Computed values

perovskite SrTiO₃:Ca (4 Ca_Sr per 8 f.u.), one quasi-random cell, (110) film at +2% biaxial strain, space group P1 by DFT-PBEsol (remark: not checked against measurements; for one orientation of the dopants) => mean in-plane stress (positive if tensile) 6.1 GPa